{"compound": "trigonal Y2O2(O2)", "space_group": "P31m, trigonal", "method": "DFT (r2SCAN)", "mass density [g/cm3]": 5.16, "decomposition energy (negative if stable) [meV/atom]": 38, "cohesive energy E_c [eV/atom]": 6.46}